First-principles data

The reaction HfCl4 → HfCl3* + Cl* at a full inhibitor layer of aniline (bound by aniline → C6H6N* + ½ H2; 3.9 per nm²), less one molecule per cell, on clean Cu(100) surface (1.01 nm² cell, gas at 10 Pa) was studied in transition-state theory on r2SCAN+rVV10 (remark: not checked against measurements; with estimated vibrations), where its Arrhenius activation energy of the reaction from the adsorbed state (250 °C) equals 0.73 eV, its log10 of the prefactor of the reaction from the adsorbed state in s⁻¹ (250 °C) equals 13.1, its log10 of the rate constant of the reaction from the adsorbed state in s⁻¹ (250 °C) equals 6.1, its log10 of the reverse rate constant in s⁻¹ (250 °C) equals 11.2 and its log10 of the forward rate per site in s⁻¹, ignoring the reverse reaction (250 °C) equals 4.1.
The reaction Ru(CO)3(dmbd·H)* + H2 → RuH(CO)3* + dmbd·H2 on methylated amorphous SiO2 (a model of SiOCH), with 2.8 Si-CH3 and 1.4 OH per nm², carrying the product of O-H* + Ru(dmbd)(CO)3 → O-Ru(CO)3(dmbd·H)* (1.45 nm² cell, gas at 10 Pa) was studied in transition-state theory on HSE06-D3(BJ)//r2SCAN+rVV10 (remark: not checked against measurements; a higher saddle may lie on the way; one patch of a glass that a learned potential made; the slab may have a lower form), where its Arrhenius activation energy of the reaction from the adsorbed state (250 °C) equals 0.88 eV, its log10 of the rate constant of the reaction from the adsorbed state in s⁻¹ (250 °C) equals 3.0, its log10 of the reverse rate constant in s⁻¹ (250 °C) equals 4.4 and its log10 of the reaction probability per collision (250 °C) equals -9.7.
Within transition-state theory on rev-vdW-DF2//r2SCAN+rVV10, the reaction HfCp(NMe2)3 → C11H22HfN3* + H* (by C-H scission; HfCp(NMe2)3 = (cyclopentadienyl)tris(dimethylamido)hafnium) at a full inhibitor layer of CF3COOH (bound by CF3COOH → C2O2F3* + ½ H2; 6.3 per nm²), less one molecule per cell, on bare Ru(0001) (1.57 nm² cell, gas at 10 Pa) (remark: not checked against measurements; the adsorbed precursor is ionized, so this holds only at about one per cell; with estimated vibrations) is found to have a Arrhenius activation energy of the reaction from the adsorbed state (250 °C) of 1.68 eV and a log10 of the rate constant of the reaction from the adsorbed state in s⁻¹ (250 °C) of -7.9.
Within transition-state theory on optB88-vdW//r2SCAN+rVV10, the reaction OH* + toluidine → C7H8N* + H2O (toluidine = p-toluidine) on amorphous HfO2 with 6.7 OH per nm² (1.19 nm² cell, gas at 10 Pa) (remark: r2SCAN+rVV10 missed its lab check on sticking probabilities; one patch of a glass that a learned potential made; with estimated vibrations) is found to have a Arrhenius activation energy of the reaction from the adsorbed state (250 °C) of 1.01 eV, a log10 of the rate constant of the reaction from the adsorbed state in s⁻¹ (250 °C) of 3.1 and a log10 of the reaction probability per collision (250 °C) of -6.8.
The reaction O-H* + Ru(tmm)(CO)3 → O-Ru(CO)3(tmm·H)* (Ru(tmm)(CO)3 = tricarbonyl(trimethylenemethane)ruthenium) on hydroxylated monoclinic ZrO2(-111) with 4.5 bridging OH nm⁻² (1.33 nm² cell, gas at 10 Pa) was studied in transition-state theory on rev-vdW-DF2//r2SCAN+rVV10 (remark: this method missed its lab check on sticking probabilities; a lower path may exist; with estimated vibrations), where its Arrhenius activation energy of the reaction from the adsorbed state (250 °C) equals 0.93 eV, its log10 of the rate constant of the reaction from the adsorbed state in s⁻¹ (250 °C) equals 4.1, its log10 of the reverse rate constant in s⁻¹ (250 °C) equals 5.6 and its log10 of the forward rate per site in s⁻¹, ignoring the reverse reaction (250 °C) equals -4.6.
The reaction Ru(dmbd)(CO)3 → Ru(dmbd)(CO)2* + CO (Ru(dmbd)(CO)3 = tricarbonyl(2,3-dimethylbutadiene)ruthenium) on amorphous TiO2 with 4.1 OH per nm² (1.46 nm² cell, gas at 10 Pa) was studied in transition-state theory on optB88-vdW//r2SCAN+rVV10 (remark: r2SCAN+rVV10 missed its lab check on sticking probabilities; one patch of a glass that a learned potential made; with estimated vibrations), where its Arrhenius activation energy of the reaction from the adsorbed state (250 °C) equals 1.70 eV, its log10 of the rate constant of the reaction from the adsorbed state in s⁻¹ (250 °C) equals -3.1, its log10 of the reverse rate constant in s⁻¹ (250 °C) equals 8.8 and its log10 of the reaction probability per collision (250 °C) equals -11.2.
Within transition-state theory on rev-vdW-DF2//r2SCAN+rVV10, the reaction Ru(tmm)(CO)3 → Ru(tmm)(CO)2* + CO* (Ru(tmm)(CO)3 = tricarbonyl(trimethylenemethane)ruthenium) at a full inhibitor layer of trimethoxy(propyl)silane (bound by Si(nPr)(OMe)3 → SiC5H13O2* + CH3O*; 1.7 per nm²), less one molecule per cell, on bare TiN(100) (1.78 nm² cell, gas at 10 Pa) (remark: not checked against measurements; with estimated vibrations) is found to have a Arrhenius activation energy of the reaction from the adsorbed state (250 °C) of 0.96 eV, a log10 of the rate constant of the reaction from the adsorbed state in s⁻¹ (250 °C) of 3.8, a log10 of the reverse rate constant in s⁻¹ (250 °C) of 9.2 and a log10 of the forward rate per site in s⁻¹, ignoring the reverse reaction (250 °C) of 0.0.
Within transition-state theory on optB88-vdW//r2SCAN+rVV10, the reaction N-H* + MoCl5 → N-MoCl4* + HCl at a full inhibitor layer of dichlorodimethylsilane (bound by SiMe2Cl2 + H* → SiC2H6Cl* + HCl; 2.6 per nm²), less one molecule per cell, on a-Si3N4 surface bearing 4.3 NH2 groups and 4.3 NH groups per nm² (1.16 nm² cell, gas at 10 Pa) (remark: not checked against measurements; its edge-sharing tetrahedra may be unusually reactive; one patch of a glass that a learned potential made; the slab has a lower form; with estimated vibrations) is found to have a Arrhenius activation energy of the reaction from the adsorbed state (400 °C) of 1.15 eV, a log10 of the rate constant of the reaction from the adsorbed state in s⁻¹ (400 °C) of 4.6, a log10 of the reverse rate constant in s⁻¹ (400 °C) of 5.1 and a log10 of the reaction probability per collision (400 °C) of -4.8.